Computed values

At the BEEF-vdW level, Al4PtCo2 [R3m] (ordered R3m structure with 50% unlike-atom pairs) (remark: doubtful: it includes the strain energy of another functional's geometry) shows an energy difference ΔE with respect to the R-3m arrangement having 100% dissimilar-atom pairs of -49.63 meV per atom.

At the PET-OMAD-S (machine-learned potential) level, GaAg2ZnLa4 [R-3m] (ordered R-3m structure with 50% unlike-atom pairs) shows an energy difference ΔE with respect to the R-3m arrangement having 100% dissimilar-atom pairs of -11.90 meV per atom.

At the PBEsol level, Al4Cu2Fe [R3m] (ordered R3m structure with 50% unlike-atom pairs) shows an energy difference ΔE with respect to the R-3m arrangement having 100% dissimilar-atom pairs of 49.58 meV per atom.